Simulation summary

[HSE] RbIn4 intermetallic [I4/mmm, #139], neutral vacant indium site (5-fold site), 25-atom host supercell, In-rich regime (remark: doubtful: it includes the strain energy of another functional's geometry): formation energy = 1.22 eV
[MACE-MPA-0+D3(BJ) (machine-learned potential)] Ba2GaNbO6 (barium gallium niobium oxide) [P4/mmm, #123], neutral vacant barium site, 30-atom supercell, referenced to the pure elements: formation energy = 8.35 eV
[r²SCAN] YInZnS3 (yttrium indium zinc sulfide) [Cmcm, #63], neutral antisite yttrium on the zinc sublattice, 36-atom supercell, referenced to the pure elements (remark: doubtful: the cell's symmetry or starting geometry may have kept it from a lower structure): formation energy = -1.36 eV
[r²SCAN] Zr3Ni4Sb2As2 [Fmm2, #42], neutral antisite nickel on the zirconium sublattice (10-fold site), 33-atom supercell, referenced to the pure elements: formation energy = 3.93 eV
[rev-vdW-DF2] ordered ZnS0.75Te0.25 [Cm, #8], neutral vacant tellurium site (site 1 of 2), 32-atom supercell, referenced to the pure elements (remark: doubtful: it includes the strain energy of another functional's geometry): formation energy = 2.45 eV
[r2SCAN+SOC] Cd2HgZnS4 [P1], neutral S vacancy (next to 3 Cd and 1 Zn), 32-atom cell, from the pure elements (remark: doubtful: it includes the strain energy of another functional's geometry): formation energy = 2.72 eV
[vdW-DF2] TaOCl2Br [C2/m, #12], neutral vacant bromine site, 30-atom supercell, referenced to the pure elements (remark: doubtful: it includes the strain energy of another functional's geometry): formation energy = 2.37 eV
[r²SCAN] Hf2GeSb [P63/mmc, #194], neutral antisite germanium on the hafnium sublattice, 32-atom supercell, referenced to the pure elements (remark: doubtful): formation energy = 3.41 eV